| crystal | symmetry | system | theory | result |
|---|---|---|---|---|
| NbVN<sub>2</sub> | No. 25 | -1.5% [100] uniaxial strain | DFT (PBEsol) | density of states N(E) averaged over approximately E<sub>F</sub> ± 0.4 eV 0.184 states/eV per atom; strain energy per atom 3.661 meV per atom; σ<sub>uniaxial</sub> (tensile > 0) -8.269 GPa |
| Si6CGe5 | P3m1 | - | DFT (PBE) | density of states N(E) averaged over approximately E<sub>F</sub> ± 0.4 eV 0.081 states/eV per atom |
| In<sub>2</sub>Al<sub>4</sub>N<sub>3</sub>Sb<sub>3</sub> | No. 156 | - | DFT-LDA | density of states N(E) averaged over approximately E<sub>F</sub> ± 0.4 eV 0.271 states/eV per atom |
| Cr2WMoN4 | P3m1 | +0.8% biaxial strain in the (0001) plane | DFT (PBEsol) | density of states N(E) averaged over approximately E<sub>F</sub> ± 0.4 eV 0.603 states/eV per atom |